First-principles data

Compound & Symmetry & Functional & Magnetization M [Bohr magnetons per atom] \\
\hline
Mg4Cd4Zn7GeSe16 & P1 & HSEsol & 0.00 \\